Simulation summary

free-standing (111) slab of polar orthorhombic (Pca21) HfO2 with 6 cation layers, P along [001], 1×2 supercell, 2 each of OH⁻ on the (+) polar surface and H⁺ on the (−) polar surface, Hf-site doping with 2 Al plus 1 O vacancy per 90 Å² supercell, Al in cation layer 1 counted from the (+) surface by LDA on r2SCAN+rVV10 geometries (remark: the same calculation in r2SCAN+rVV10 missed its lab check; includes a lasting rearrangement of the host) → segregation energy from the film's middle (negative if favorable) -1.246 eV per Al